First-principles data

## La_Si near the interface of SiO₂ with the polar (0001) and (000-1) faces of 4H-SiC, in 4H-SiC at a depth of 0.9 Å from its C-face (0001̄) interface with SiO₂ (no. 2), 4 C in the site's first shell
HISS results
remark: one site in one model; shallow levels aren't counted; includes a wider rearrangement of the stack; its depth differs with its charge
q(E_F = E_VBM), 4H-SiC: 1 e
stable charge state at the CBM of 4H-SiC: -3 e